## ZrSSe in P3m1, no. 156
LDA results
ΔEf: -1.61 eV per atom